Within r2SCAN+rVV10, W(NtBu)2(NMe2)2 adsorbed on Si(110), with one H on each top Si atom (coverage 0.60 per nm², intact) is found to have a q_ads (Bader, net) of -0.01 e and a shift in the local vacuum level above the surface upon adsorption of -0.20 eV.

The band of the antisymmetric deformation of CH3 bonded to N (mixed with the antisymmetric deformation of CH3 bonded to C; 4 modes per cell) at the reacting site after the step O-H* + Mo(NtBu)2(NMe2)2 → O-Mo(NtBu)2(NMe2)* + HNMe2 on low-cristobalite SiO2(101) (single-silanol coverage: 4.9 nm⁻²) (slab model with a cell area of 1.6 nm²) was studied in r2SCAN+rVV10 (remark: not checked against measurements; the product may have lower forms), where its infrared intensity I⊥ (per cell, field perpendicular to the surface plane) equals 8.7 km/mol.

Within r2SCAN+rVV10, polar orthorhombic (Pca21) ZrO2 with Ba on 6.25% of the cation sites and compensating vacancies on 3.12% of the O sites ((001) film, -2% biaxial strain, Zr30Ba2O62 SQS cell, single domain, axis 1 = long axis, axis 3 ∥ P (fluorite reference)) (remark: not checked against measurements) is found to have a C44 of 85 GPa, a C55 of 86 GPa and a C66 of 117 GPa.

Within harmonic transition-state theory on optB88-vdW//rev-vdW-DF2, the reaction Ta((CH3)3CN)(NH3)* → Ta((CH3)3CNH)(NH2)* on N-terminated ε-TaN(10-11) (remark: the same calculation in rev-vdW-DF2 missed its lab check on barriers; a much lower path may exist) is found to have a decadic logarithm of the forward rate coefficient in s⁻¹ at 200 °C of -0.5, a decadic logarithm of the forward rate coefficient in s⁻¹ at 300 °C of 1.8, a decadic logarithm of the forward rate coefficient in s⁻¹ at 400 °C of 3.4 and a lg(k_rev/s⁻¹) at 300 °C of -2.3.

Within HSE06, interstitial O in monoclinic HfO2 (P21/c) (charge -1, spin 1/2, about C1 symmetry, nucleus: Hf with 8 O at 2.05 to 2.32 Å, 2.18 Å from the atom with the most spin) (remark: this charge is never the stable one; the isotropic part lacks core polarization) is found to have a principal component of A(¹⁷⁷Hf) with the smallest absolute value of -20.1 MHz, an intermediate-magnitude principal value of the ¹⁷⁷Hf hyperfine tensor of -20.9 MHz and a ¹⁷⁷Hf principal hyperfine coupling constant (largest in magnitude) of -22.5 MHz.

Within transition-state theory on rev-vdW-DF2//r2SCAN+rVV10, (2,4-dimethylpentadienyl)(ethylcyclopentadienyl)ruthenium adsorbed on a full inhibitor layer of acetylacetone (enol) (bound by Hacac + NH2* → C5H7O2* + NH3; 3.4 per nm²) on amorphous Si3N4 with surface densities of 4.3 NH2 and 4.3 NH per nm² (surface cell area 1.16 nm², p = 10 Pa) (remark: not checked against measurements; one patch of a glass that a learned potential made; the slab has a lower form; with estimated vibrations) is found to have a log10 of the fractional coverage of physisorbed or chemisorbed intact molecules in equilibrium with the gas at 250 °C, not counting reactions of -9.6.

Within scalar-relativistic r2SCAN, an isolated system of one neutral gallium atom and one neutral germanium atom (lowest-energy state found, with respect to the isolated atoms) (remark: not checked against measurements) is found to have a pair interaction energy at an interatomic distance of 0.6 Å of 865.6 eV, a pair interaction energy at an interatomic distance of 0.7 Å of 505.8 eV, a pair interaction energy at an interatomic distance of 0.8 Å of 295.9 eV, a pair interaction energy at an interatomic distance of 0.9 Å of 170.9 eV, a pair interaction energy at an interatomic distance of 1 Å of 102.1 eV and a pair interaction energy at an interatomic distance of 1.1 Å of 62.68 eV.

Within ωB97M-V/SMD//B3LYP-D4, the aqueous cleavage of the Si-N bond of Si(NHSiH3)3-NH2 (a cluster model of silicon nitride) by HO2⁻ (keeping its O-O bond) (with 3 extra explicit water molecules and 1 M etchant, via an associative route other than the lowest route identified) (remark: this method missed its lab check; ωB97M-V's Si-N barriers are far below those from measured etch rates) is found to have a largest free energy barrier at 25 °C measured from the reactants or any preceding minimum of 53.0 kJ/mol.